First-principles data

* trigonal LiNbO3, Pt on the Li site (PtLi), on 1 of 14 sublattice sites: DFT (PBEsol) total magnetization of the cell 1 Bohr magnetons, highest spin moment of any atom 0.643 Bohr magnetons
* Mn2FeAl3 in P4/mmm: PBEsol+DMFT largest lasting magnetic moment of any d shell in the paramagnetic regime 2.568 Bohr magnetons, largest equal-time local magnetic moment of any d shell 2.974 Bohr magnetons
* CuS2 in Pa-3, neutral Cu-on-S antisite, 24-atom cell: DFT-LDA (remark: doubtful: the average over energy may be far from the value at the Fermi level itself, and can even change the other way) electronic DOS in a window of about ±0.4 eV centered on the Fermi energy 0.489 states/eV per atom
* ZrAuZn2 in F-43m, (110) surface plane, slab thickness = 6.8 Å: DFT (PBEsol) E_surf 1.5 J m-2